{"compound": "Al2O3 (0001) (R-3c)/Pt (111) (Fm-3m), which rearranged", "method": "r2SCAN+rVV10", "remark": "this method missed its lab check", "bulk static dielectric constant of the film material along the film normal": 11.2, "optical dielectric constant of the film's bulk crystal along the film normal": 3.08}
{"compound": "Fm-3m ZrO2(111), distorted by relaxation, on graphene", "method": "r2SCAN+rVV10", "remark": "this method missed its lab check", "bulk static dielectric constant of the film material along the film normal": 37.8, "optical dielectric constant of the film's bulk crystal along the film normal": 5.33}
{"compound": "Fm-3m CaF2(110) on P63mc MoN(10-10)", "method": "r2SCAN+rVV10", "remark": "this method missed its lab check", "bulk static dielectric constant of the film material along the film normal": 7.05, "optical dielectric constant of the film's bulk crystal along the film normal": 2.20}
{"compound": "AlF3 (10-14) (R-3c)/FeCo (110) (Pm-3m)", "method": "r2SCAN+rVV10", "remark": "this method missed its lab check", "bulk static dielectric constant of the film material along the film normal": 4.94, "optical dielectric constant of the film's bulk crystal along the film normal": 1.98}
{"compound": "SrZrO3 (010) (Pnma)/Ag (100) (Fm-3m)", "method": "r2SCAN+rVV10", "remark": "this method missed its lab check", "bulk static dielectric constant of the film material along the film normal": 36.0, "optical dielectric constant of the film's bulk crystal along the film normal": 4.25}
{"compound": "C2/c Ta2O5(100) on P42/mnm MoO2(101)", "method": "r2SCAN+rVV10", "remark": "this method missed its lab check", "bulk static dielectric constant of the film material along the film normal": 28.0, "optical dielectric constant of the film's bulk crystal along the film normal": 5.12}
{"compound": "Pnma YF3(010) on Im-3m Mo(110)", "method": "r2SCAN+rVV10", "remark": "this method missed its lab check", "bulk static dielectric constant of the film material along the film normal": 8.93, "optical dielectric constant of the film's bulk crystal along the film normal": 2.59}
{"compound": "BN (0001) (P63/mmc)/Ti (0001) (P63/mmc)", "method": "r2SCAN+rVV10", "remark": "this method missed its lab check", "bulk static dielectric constant of the film material along the film normal": 3.34, "optical dielectric constant of the film's bulk crystal along the film normal": 2.77}
{"compound": "BiOCl (001) (P4/nmm)/monolayer MoS2", "method": "r2SCAN+rVV10", "remark": "this method missed its lab check", "bulk static dielectric constant of the film material along the film normal": 11.8, "optical dielectric constant of the film's bulk crystal along the film normal": 4.77}
{"compound": "AlF3 (11-20) (R-3c)/Au (110) (Fm-3m)", "method": "r2SCAN+rVV10", "remark": "this method missed its lab check", "bulk static dielectric constant of the film material along the film normal": 4.74, "optical dielectric constant of the film's bulk crystal along the film normal": 1.98}
{"compound": "Pnma LaLuO3(100) on Im-3m Fe(110)", "method": "r2SCAN+rVV10", "remark": "this method missed its lab check", "bulk static dielectric constant of the film material along the film normal": 25.0, "optical dielectric constant of the film's bulk crystal along the film normal": 4.44}
{"compound": "Si2N2O (110) (Cmc21)/Mo (100) (Im-3m)", "method": "r2SCAN+rVV10", "remark": "this method missed its lab check", "bulk static dielectric constant of the film material along the film normal": 5.92, "optical dielectric constant of the film's bulk crystal along the film normal": 3.20}